Computed values

PtSc6Cl10 (P-1) was studied in r2SCAN+rVV10, where its density ρ equals 3.38 g/cm3, its energy relative to competing phases equals 113 meV atom⁻¹ and its cohesive energy (E_coh) equals 4.68 eV per atom.